Simulation summary

spin-polarised G0W0@HSE06 gives CoMnO3 in R-3 (start: HSE06) a margin from the conduction edge up to the lowest empty d level by G0W0 from HSE06 of 0.00 eV.

DFT (r2SCAN) gives Ta3Pb2KO10 in P1 a magnetic moment of 0.00 μB per atom.

r²SCAN+rVV10 predicts that layered perovskite rubidium tetrafluoromanganate(II) has a formation energy of -3.01 eV per atom.

DFT (r2SCAN) gives NiK2Sb2 in Cmcm a volume of 33.5 Å³ per atom.

r²SCAN+U gives FeCuCl4 in P-42c a magnetic moment of 0.00 μB per atom.

hybrid DFT (HSE06) gives BaSiOS2 in P212121 a theoretical band gap of 4.74 eV.

DFT (r2SCAN) predicts that CuV2O6 in Cmmm has a formation energy of -2.07 eV per atom.

r²SCAN+rVV10 gives ZnAl2S4 in Fd-3m a magnetic moment of 0.00 μB per atom.

an optimally tuned hybrid with spin-orbit coupling predicts that BiLuSe3 in P21/m has a theoretical band gap of 1.37 eV.

r²SCAN+U predicts that TiMnLa2O6 in Fm-3m has a density of 6.30 g/cm³ and an energy above competing phases of 134 meV/atom.

hybrid DFT (HSE06) gives Ho2B3F15 in R3c a density of 4.07 g/cm³ and an energy above competing phases of 23 meV/atom.

DFT (PBE) predicts that Fe3B (triiron boride) in I-42m has a density of 7.71 g/cm³, an energy above competing phases of 23 meV/atom, a cohesive energy of 5.46 eV/atom and a states at Fermi level of 0.64 per eV per atom. Experimentally, Fe3B (tetragonal, I-4) has a density of 7.3 g/cm³ (theoretical density).